Simulation summary

formula & symmetry & case & functional & result \\
\hline
PbTiGeO₅ & No. 15 & - & HSE06+BSE & reflectance (589 nm) 17.99 %; n at 589 nm 2.473 \\
PbNiBiF & No. 129 & [001] axis strained uniaxially by +1.5% & r²SCAN & reflectance (589 nm) 48.63 %; n at 589 nm 3.061; optical constant k at λ = 589 nm 2.709; n at 193 nm 1.001; optical constant k at λ = 193 nm 1.750 \\
TlYbF3 & Pm-3m & - & HSE06+BSE & reflectance (589 nm) 9.948 %; n at 589 nm 1.921 \\
Nb₃MoRu₂ & No. 123 & [001] axis strained uniaxially by +1.5% & r²SCAN & reflectance (589 nm) 64.41 %; n at 589 nm 4.407; optical constant k at λ = 589 nm 4.505; n at 193 nm 0.971; optical constant k at λ = 193 nm 3.121 \\
HfTi₂C & No. 65 & - & MS2 & reflectance (589 nm) 51.65 %; n at 589 nm 2.586; optical constant k at λ = 589 nm 2.921; n at 193 nm 1.468; optical constant k at λ = 193 nm 2.117 \\
AgNiS₂ & No. 194 & +2.25% (0001) biaxial strain, out-of-plane dimension fixed & PBEsol & reflectance (589 nm) 51.23 %; n at 589 nm 2.700; optical constant k at λ = 589 nm 2.908; n at 193 nm 1.619; optical constant k at λ = 193 nm 0.950 \\
MoIr & No. 51 & - & r²SCAN & reflectance (589 nm) 62.51 %; n at 193 nm 1.094 \\
ordered Zn₀.₃₇₅Hg₀.₆₂₅Se₀.₅Te₀.₅ & No. 8 & - & PBEsol & reflectance (589 nm) 34.72 %; n at 589 nm 3.634; optical constant k at λ = 589 nm 0.890; n at 193 nm 1.562; optical constant k at λ = 193 nm 2.075 \\